DFT results

When a neutral iron-on-bismuth antisite defect (site 1 of 2) in LaBi2FeO6 [R3, rhombohedral] (pure-element reservoirs, 30-atom supercell) is calculated with PBEsol (remark: doubtful), the E_f is 1.52 eV.
We ran PBE+D3(BJ) on a neutral magnesium-site vacancy (site 1 of 3) in MgSnO2 [Pm, monoclinic] (pure-element reservoirs, 24-atom supercell) and found that its E_f is 4.71 eV.
When a neutral Zn interstitial in MnZnS2 [Cm] (32-atom cell, from the pure elements) is calculated with r2SCAN (remark: doubtful: it includes the strain energy of another functional's geometry), the E_f is 2.99 eV.
When a neutral silicon-on-titanium antisite defect in TiTaSi4 [Amm2, orthorhombic] (pure-element reservoirs, 30-atom supercell) is calculated with r2SCAN, the E_f is 4.24 eV.
When neutral interstitial hydrogen in AlIn3O6 [R3, rhombohedral] (pure-element reservoirs, 40-atom supercell) is calculated with PET-OMat-S+D3(BJ) (machine-learned potential), the E_f is 0.71 eV.
When a neutral magnesium-on-germanium antisite defect in Mg2TiGeO6 [R3, rhombohedral] (pure-element reservoirs, 40-atom supercell) is calculated with PBE, the E_f is 1.93 eV.
When a neutral tellurium-site vacancy in In2TeSe [P4/mmm, tetragonal] (pure-element reservoirs, 32-atom supercell) is calculated with PET-OMat-S (machine-learned potential), the E_f is 1.02 eV.
We ran PBE on a neutral oxygen-site vacancy (next to 1 Ge, 1 Hf and 1 Ti) in HfTiGe2O8 [Immm, orthorhombic] (pure-element reservoirs, 36-atom supercell) and found that its E_f is 4.38 eV.
We ran PET-OMat-S (machine-learned potential) on a neutral iodine-site vacancy in HfAsI [P3m1, trigonal] (biaxial ε_∥ = -1%, (0001) plane in the ordered lattice's basis, cell size 27 atoms, μ_i at pure-element values) (remark: doubtful: it includes the strain energy of another functional's geometry) and found that its E_f is 2.23 eV.
We ran r2SCAN on a neutral carbon-on-nitrogen antisite defect in Ti4C3N [R-3m, rhombohedral] (pure-element reservoirs, 32-atom supercell) (remark: doubtful: it includes the strain energy of another functional's geometry) and found that its E_f is 1.90 eV.
When a neutral platinum interstitial in SnPtSe4 [P-3m1, trigonal] (pure-element reservoirs, 24-atom supercell) is calculated with optB88-vdW (remark: doubtful: it includes the strain energy of another functional's geometry), the E_f is 1.67 eV.
We ran PBE on a neutral Hg interstitial in ZnHgSeTe [R3m] (28-atom cell, from the pure elements) and found that its E_f is 1.18 eV.
When a neutral Pb vacancy (6-fold site) in Ni3Pb2S2 [R-3m] (28-atom cell, from the pure elements) is calculated with LDA (remark: doubtful: it includes the strain energy of another functional's geometry), the E_f is 2.03 eV.
We ran MACE-MPA-0 (machine-learned potential) on a neutral oxygen-site vacancy (next to 2 Al and 1 Ga) in InGaAl2O6 [Cm, monoclinic] (pure-element reservoirs, 30-atom supercell) and found that its E_f is 5.12 eV.
We ran r2SCAN on neutral interstitial hydrogen in B27 titanium monosilicide (silicon-rich, 32 atoms/cell) and found that its E_f is 0.23 eV.
When a neutral Sb vacancy in Al2AsSb [P3m1] (36-atom cell, from the pure elements) is calculated with SevenNet-l3i5+D3(BJ) (machine-learned potential), the E_f is 2.29 eV.